SbOF + F⁺ + 2e⁻ channel in the electron ionization of gas-phase SbOF2 / ωB97M-V//ωB97X-D3(BJ) (remark: not checked against measurements) / thermodynamic energy threshold E_thr at 0 K: 20.50 eV
the gas-phase ion-pair formation e⁻ + Rh(PF3) → Rh⁺ + PF3⁻ + e⁻ / B2GP-PLYP-D3(BJ)//ωB97X-D3(BJ) (remark: not checked against measurements; an atom's spin-orbit lowering may be too small) / thermodynamic energy threshold E_thr at 0 K: 10.12 eV